DFT results

crystal & symmetry & case & method & remark & Griffith fracture toughness K_Ic (min. over crack front orientations) [MPa m^0.5] & maximum Griffith mode-I fracture toughness over crack-front directions [MPa m^0.5] \\
\hline
AlN & P6_3mc, #186 & cleavage fracture on (11-22) planes, wurtzite-type crystal structure & DFT (r2SCAN) & this method missed its lab check; may depend on the slab's thickness; leaves out plastic flow and lattice trapping & 1.63 & 1.64 \\